Calculated properties

triclinic cupric tungstate (CuWO₄) [P1̄, #2], (221)-oriented surface, outermost layer 2 O, subsurface CuO, from the bulk band edges; DFT-HSE06; ionization potential 8.7 eV
MgHg2CdSe4 [I-42m], (102) surface, ending in MgHg2CdSe4 over MgHg2CdSe4, from the bulk band edges; r2SCAN+rVV10; ionization potential 5.9 eV
(101̄0) hexagonal LiMg₂RuH₇ surface [P6₃/mmc, #194], outermost layer Mg₂H₃, subsurface 4 H, from the bulk band edges; DFT-r2SCAN; ionization potential 5.3 eV
(001) monoclinic CaV₃O₈ surface [C2/m, #12], outermost layer half a layer of Ca, subsurface O, from the bulk band edges; DFT-HSE06; ionization potential 6.2 eV
(010) orthorhombic SnP₂N₄ surface [Cmm2, #35], outermost layer half a layer of SnN₂, subsurface 2 P, from the bulk band edges; DFT-HSE06; ionization potential 6.2 eV
(101̄) monoclinic ordered Mg₀.₇₅Zn₀.₂₅O surface [Cm, #8], outermost layer MgZnO₂, subsurface Mg₂O₂, from the bulk band edges; DFT-r2SCAN; ionization potential 6.2 eV
monoclinic Zn₂VO₃(PO₄) [Cm, #8], (010)-oriented surface, outermost layer Zn, subsurface O, from the bulk band edges; DFT-HSE06; ionization potential 8.3 eV
tetragonal lanthanum oxide iodide (LaOI) [P4/nmm, #129], (001)-oriented surface, outermost layer I, subsurface La, from the bulk band edges; DFT-HSE06; ionization potential 7.1 eV
(001) tetragonal ordered Hf₀.₅Zr₀.₅O₂ surface [I4₁md, #109], outermost layer 2 O, subsurface HfZr, from the bulk band edges; DFT-HSE06; ionization potential 9.0 eV
(103) tetragonal Sr₄As₂O surface [I4/mmm, #139], outermost layer half a layer of Sr, subsurface As, from the bulk band edges; r2SCAN+rVV10; ionization potential 2.1 eV
(101) orthorhombic Ag₂CdSnSe₂S₂ surface [Fmm2, #42], outermost layer S, subsurface CdSn, from the bulk band edges; r2SCAN+rVV10; ionization potential 6.9 eV
(011) triclinic Ag₃Cu₃P₂S₈ surface [P1, #1], outermost layer Ag, subsurface S and CuS, from the bulk band edges; DFT-r2SCAN; ionization potential 5.2 eV
(011) γ-YPS surface [P2₁/c, #14], outermost layer YO, subsurface O, from the bulk band edges; DFT-r2SCAN; ionization potential 6.3 eV
(110) orthorhombic YNbO₂(SeO₃)₂ surface [Cmce, #64], outermost layer 3 O, subsurface 3 O and OSe, from the bulk band edges; DFT-HSE06; ionization potential 8.1 eV
(010) orthorhombic MgNiO₃ surface [Pnma, #62], outermost layer O, subsurface Ni, from the bulk band edges; DFT-HSE06; ionization potential 8.6 eV
(011) triclinic CsKMo₃O₁₀ surface [P1̄, #2], outermost layer O, subsurface O and CsO, from the bulk band edges; DFT-HSE06; ionization potential 8.0 eV